DFT results

[PBEsol] PbSi2C3 (P63mc): effective mass of electrons = 0.59 m_0
[r2SCAN] InScAl2Se6 (Cm): effective mass of electrons = 0.26 m_0
[WC] LuAl3O6 (R3): effective mass of electrons = 0.39 m_0
[SCAN] PbMg2SeTe2 (Imm2), uniaxial strain ∥ [010]: +2%, transverse dimensions constant: effective mass of electrons = 0.59 m_0
[LDA] NaLiNb2O6 (R3), +1.5% uniaxial strain along [0001] (remark: doubtful: the result may have an error that comes from the set-up or the analysis): effective mass of electrons = 1.28 m_0
[PBE] NaLi2F3 (P2/m), biaxially strained by -0.5% in the (010) plane: effective mass of electrons = 0.73 m_0
[RPBE] RbLiPb2Cl6 (P4/mmm), at 3 gigapascals: effective mass of electrons = 0.29 m_0
[PBE+D3(BJ)] TiSn2S3Se3 (P3m1), biaxially strained by +1.6% in the (0001) plane (remark: doubtful: the gap is so narrow that the bands may be inverted): effective mass of electrons = 0.80 m_0